With HSE06, we obtain for a (100) slab of Ru-Rh-Al compound Ru3RhAl4 [I4/mmm] (4.2 Å film) a calculated band gap Eg of 0.00 eV.

Calculations on the vanadium molybdenum arsenide VMoAs4 [Cm] with PBEsol yield a compression modulus of 145 GPa.

Calculations on Li substituting for Nb in 1T-NbS2 [P-3m1] (1 in 9) with BEEF-vdW yield a ΔE_sub of 1.15 eV.

With r²SCAN, we obtain for La incorporated on the Zr sublattice in potassium silver zirconium telluride K2Ag2ZrTe4 [C222] (1 in 4) a unit-cell edge length a of 6.535 Å, a lattice constant b of 14.60 Å, a unit cell dimension c of 6.544 Å, an average distance from the dopant site to its 4 nearest neighbors of 3.037 Å and a lattice volume change on a per-atom basis of 1.300 %.